Simulation summary

ordered Cs₁.₅Rb₀.₅Te in P-4m2, (001) biaxial strain, ε = +1.5%
functional: GGA-PBEsol
lowest zone-center optical phonon frequency (negative if imaginary): 37.31 1/cm
average ε∞: 3.606
directionally averaged long-wavelength refractive index: 1.899
extraordinary minus ordinary refractive index: -0.008

Mo₄Nb₃V in P4/mmm
functional: GGA-PBEsol
lowest zone-center optical phonon frequency (negative if imaginary): 60.13 1/cm

Sn2ScSbS5 in R3m
functional: r2SCAN+rVV10
lowest zone-center optical phonon frequency (negative if imaginary): 23.46 1/cm

TiPtZnIn in F-43m
functional: HSE
lowest zone-center optical phonon frequency (negative if imaginary): 96.94 1/cm

ordered SrCaMgAs₀.₅P₁.₅ in Cm
functional: HSE
lowest zone-center optical phonon frequency (negative if imaginary): 84.36 1/cm

ordered SnSi₁.₅Ge₀.₅C₂ in P3m1, +1% axial strain in the [11-20] direction
functional: PET-MAD-S 1.6 (machine-learned potential)
lowest zone-center optical phonon frequency (negative if imaginary): 76.59 1/cm

TiSn2O6 in P-31m
functional: vdW-DF3-opt1
lowest zone-center optical phonon frequency (negative if imaginary): 74.54 1/cm

2H-AsGa, (11-20) biaxial strain, ε = +1.5%
functional: r²SCAN
lowest zone-center optical phonon frequency (negative if imaginary): 62.45 1/cm

GeRu₃Si₃Zr₂ in Amm2
functional: MACE-MPA-0 (machine-learned potential)
lowest zone-center optical phonon frequency (negative if imaginary): 68.36 1/cm

ordered Bi₂Te₀.₅Se₂.₅ in Cm
functional: rVV10
lowest zone-center optical phonon frequency (negative if imaginary): 37.30 1/cm

CuPt in P4/mmm
functional: r²SCAN
lowest zone-center optical phonon frequency (negative if imaginary): 164.4 1/cm

Au₄HfMn in P4/mmm, under 4 GPa
functional: MACE-MPA-0 (machine-learned potential)
lowest zone-center optical phonon frequency (negative if imaginary): 62.91 1/cm

CsLiMnTe₂ in I-4m2, (001) biaxial strain, ε = +1.6%
functional: SevenNet-0 (machine-learned potential)
remark: not the ground state
lowest zone-center optical phonon frequency (negative if imaginary): 32.28 1/cm

AsF₆Li in Fm-3m
functional: PET-MAD-S 1.6 (machine-learned potential)
lowest zone-center optical phonon frequency (negative if imaginary): -72.77 1/cm

BiCuSn in F-43m, under 3 GPa
functional: r²SCAN
lowest zone-center optical phonon frequency (negative if imaginary): 85.69 1/cm

Ba₂LaO₆Ru in P-1, (100) biaxial strain, ε = -0.5%
functional: HSE
remark: not the ground state
lowest zone-center optical phonon frequency (negative if imaginary): 21.44 1/cm